First-principles data

Compound & Space group & Case & Method & Remark & Nearest-neighbor C-N distance (charge state -4) [Å] & off-center distance of the C dopant, charge state -4 [Å] \\
\hline
Si2ON2 & Cmc21 & C on Si's site & r2SCAN & this charge state isn't settled & 1.51 & 1.35 \\